Simulation summary

compound; symmetry; system; theory; remark; result
HNMe2 adsorbed on fluorinated β-Ga2O3(010), with 2.9 terminal F and 8.7 bridging F per nm²; -; coverage 0.73 per nm², intact; r2SCAN+rVV10; "not checked against measurements; the surface is metastable, as it has a lower form"; adsorption energy (negative if bound) -2.31 eV
(110)-oriented C surface; Fd3̄m, no. 227; 18.9 Å slab, with a stepped cut in a cell of 2.52 × 7.12 Å; r2SCAN; on a k-mesh that may miss the band edges; theoretical energy gap of the slab with surface states taken into account 0.00 eV